Calculated properties

cubic BAs [No. 216], interstitial Ru, best-case growth conditions for incorporation, μ_Ru = -1.35 eV with the elemental standard state as zero by r2SCAN with HSE06 band edges (remark: a lower state may be missing; the defect may not keep this charge in a larger cell; not checked against measurements) -> formation energy at the VBM for charge state -2 10.28 eV